Calculated properties

According to M05, AlCdPSe (R3m) (at the lattice parameters of ZnAlPSe) has a calculated electronic band gap of 3.60 eV. According to HSE, SnThCs2S4 (P2/m) has a calculated electronic band gap of 1.90 eV.